DFT-r2SCAN run on Si (Fd-3m), cleavage through a sheet of interstitial H in the (111) plane, 15.61 H per nm² or 2 per primitive cell of the plane, neutral cell, cut between atomic planes 2.36 Å apart (remark: not checked against measurements; the guests by themselves already part the crystal) finished: change in work of separation per H solute atom vs. the undoped crystal, without surface relaxation = -1.27 eV, ideal cleavage strength (rigid separation) = 0.05 GPa, relative change in maximum cleavage stress compared with the pristine crystal = -99.8 %
r2SCAN+rVV10 on r2SCAN geometries run on Al (Fm-3m, #225), (111) cleavage through a layer of interstitial H, H coverage 7.26 atoms nm⁻² or 1 per 2 primitive 1×1 cells, no net cell charge, cleavage through a 2.30 Å interlayer gap (remark: not checked against measurements) finished: change in work of separation per H solute atom vs. the undoped crystal, without surface relaxation = -0.54 eV, peak cohesive stress in unrelaxed cleavage, approximated by the stress at r2SCAN's peak-stress opening = 9.16 GPa, estimated change in peak cohesive stress (σ_max − σ_max,pure)/σ_max,pure at the r2SCAN peak-traction opening = -34.5 %
PBEsol on rescaled r2SCAN geometries run on Ru (P63/mmc, #194), (0001) cleavage through a layer of interstitial H, H coverage of the plane 31.58 atoms nm⁻² or 2 per primitive 1×1 cell, no net cell charge, cleavage through a 2.13 Å interlayer gap (remark: not checked against measurements) finished: change in work of separation per H solute atom vs. the undoped crystal, without surface relaxation = -0.40 eV, peak cohesive stress in unrelaxed cleavage, approximated by the stress at r2SCAN's peak-stress opening = 33.5 GPa, estimated change in peak cohesive stress (σ_max − σ_max,pure)/σ_max,pure at the r2SCAN peak-traction opening = -18.6 %
r2SCAN+rVV10 on r2SCAN geometries run on Mo (Im-3m, #229), (100) cleavage through a layer of interstitial H, H coverage of the plane 20.14 atoms nm⁻² or 2 per primitive 1×1 cell, no net cell charge, cleavage through a 1.58 Å interlayer gap (remark: not checked against measurements; r2SCAN probably overstates the clean faces' magnetism) finished: change in work of separation per H solute atom vs. the undoped crystal, without surface relaxation = -1.11 eV, peak cohesive stress in unrelaxed cleavage, approximated by the stress at r2SCAN's peak-stress opening = 31.2 GPa, estimated change in peak cohesive stress (σ_max − σ_max,pure)/σ_max,pure at the r2SCAN peak-traction opening = -30.0 %